compound & symmetry & theory & result \\
\hline
Na₂LiNi₃O₆ & P-1 & r²SCAN+U+rVV10 & maximum local magnetic moment 0.99 Bohr magnetons; saturation magnetic polarisation Js 0.00 T; min(E_non-FM) − EFM -4 meV per magnetic atom \\
Ti₃Fe₂Be & P4/mmm & r²SCAN & bulk modulus B 177 GPa \\